First-principles data

| Formula | Symmetry | System | Theory | Remark | Result |
|---|---|---|---|---|---|
| D011 nickel trialuminide | - | (010) face, film thickness 11.1 Å | EAM (force field) | - | specific surface energy 1.44 J/m2 |
| chalcopyrite AgGaS2 | I-42d | (110) surface, 8.2 Å film | PBE+D3 | doubtful: it includes the strain energy of another functional's geometry | specific surface energy 0.67 J/m2 |
| HInO$_{2}$ | Pmn2$_{1}$, orthorhombic | (100) face, film thickness 4.9 Å | revPBE | - | electron affinity (EA) 4.23 eV |
| WMo | Imma, orthorhombic | (001) face, film thickness 18.0 Å | LDA | - | density of states within about 0.2 eV of the Fermi energy 0.656 states/eV per atom |